DFT results

## Cu (Fm-3m)
GGA-PBEsol results
density: 9.372 g/cm³
mean distance to the nearest neighbour: 2.516 Å
lattice constant a: 3.558 Å
mean distance from the Cu site to its 12 nearest neighbours: 2.516 Å
experiment: density = 8.93 g/cm³ (cubic, 298 K), a = 3.61 Å (cubic)

## intermetallic Sn<sub>2</sub>CuIn (P-6m2)
r2SCAN meta-GGA results
volume: 23.6 Å³ per atom

## TiTaIr2 (P4/mmm)
GGA-PBEsol results
density of states within about 0.2 eV of the Fermi level: 0.657 states/eV per atom
mean Fermi velocity: 4.187 10⁵ m/s
shear modulus (Hill average): 108.8 GPa
Young's modulus (Hill average): 288.4 GPa
elastic constant C11: 463.1 GPa
elastic constant C12: 140.0 GPa

## magnesium silver antimonide (MgAgSb) (F-43m)
DFT-LDA results
formation energy: -0.27 eV per atom